First-principles data

Formula & Symmetry & Method & Remark & Result \\
\hline
GaAlSTe$_{2}$ & Cc & r2SCAN & - & hole effective mass (harmonic mean over directions) 0.506 m0; Hill-averaged shear modulus G$_{H}$ 18.48 GPa; Young's modulus E in the Hill approximation 45.04 GPa; Poisson's ratio ν$_{H}$ in the Hill approximation 0.218; longitudinal sound speed in the polycrystalline material 3.436 km/s; transverse acoustic velocity v$_{T}$ in polycrystalline form 2.063 km/s \\
Cd3Zn5O8 & Pm & r2SCAN & - & hole effective mass (harmonic mean over directions) 0.341 m0 \\
Ba$_{5}$Sb$_{2}$O$_{2}$ & C2/m & PBEsol & - & hole effective mass (harmonic mean over directions) 1.147 m0 \\
ordered Hf$_{0.5}$Zr$_{0.5}$Cl$_{2}$Br$_{2}$ & P2 & r2SCAN+D3(BJ) & doubtful & hole effective mass (harmonic mean over directions) 2.628 m0 \\